Simulation summary

We ran DFT-r2SCAN on Si on the Ge site (Si_Ge) in orthorhombic CoNi₅Ge₂ [Pbam] (1/8 substitution) and found that its substitution energy E_sub is -0.76 eV.
We ran WC on a (101̄0) slab of hexagonal NbV₂ [P6₃/mmc] (slab thickness = 13.1 Å) (remark: doubtful: it includes the strain energy of another functional's geometry) and found that its surface energy σ is 2.93 J/m2.
We ran DFT-HSE06 on As on the S site (As_S) (next to 4 Ge and 2 Sn) in monoclinic SnGe₂STe₂ [Pm] (1/4 substitution) and found that its calculated highest occupied to lowest unoccupied eigenvalue gap is 0.000 eV.
When a neutral W vacancy (V_W) in trigonal NbWSiC₃ [P3m1] (24-atom supercell, referenced to the pure elements) is calculated with MACE-MPA-0 (machine-learned potential), the defect formation enthalpy ΔHf is 3.96 eV.
We ran DFT-HSE06 on orthorhombic NbVO₅ [Pnma] and found that its a is 11.86 Å, its b is 5.533 Å and its c-axis length is 6.954 Å.
We ran DFT-HSE06 on a (110) slab of orthorhombic PtCu [Pmc2₁] (slab thickness = 4.5 Å) and found that its calculated electronic band gap is 0.00 eV.
We ran DFT-r2SCAN on neutral H at an interstitial site (Hᵢ) in tetragonal ordered Rb₀.₅Na₀.₅TaO₃ [P4/mmm] (supercell of 30 atoms) and found that its calculated widest gap in the density of states around EF is 2.684 eV and its calculated highest occupied to lowest unoccupied eigenvalue gap is 0.000 eV.
We ran DFT (LDA) on hexagonal Ni₃N [P6₃22] and found that its DOS near EF (about ±0.4 eV) is 0.724 states/eV per atom.
When trigonal ordered In₀.₅Ga₀.₅S₀.₅Se₀.₅ [P3m1] is calculated with rVV10, the mean atomic volume is 26.3 A^3/atom.
We ran DFT-r2SCAN on Mg5Pt6In [Immm] and found that its mean atomic volume is 15.8 A^3/atom.
We ran DFT-PBEsol on neutral Zn on the Ti site (Zn_Ti) (next to 4 Ga and 8 Ti) in tetragonal Ti₆ZnGa [P4/mmm] (32-atom supercell, referenced to the pure elements) and found that its defect formation enthalpy ΔHf is 0.25 eV.
When Mn [P63/mmc] is calculated with DFT-PBEsol, the DOS near EF (about ±0.4 eV) is 1.367 states/eV per atom.